Calculated properties

[DFT-r2SCAN] zirconium vanadium silicide ZrVSi (space group P4/nmm, #129), (001) surface plane: specific surface energy = 2.09 J/m2
[r2SCAN+rVV10] PtICl (space group R-3m): heat of formation = -0.34 eV per atom